Simulation summary

formula & symmetry & theory & oxygen 2p occupation number per atom & DOS-weighted average of E − E$_{VBM}$ over occupied O 2p states [eV] \\
\hline
AgTiO$_5$P & Pna2$_1$, No. 33 & r²SCAN & 5.0 & -3.43 \\
Sc(HCO2)3 & R-3c & r2SCAN+rVV10 & 4.7 & -2.90 \\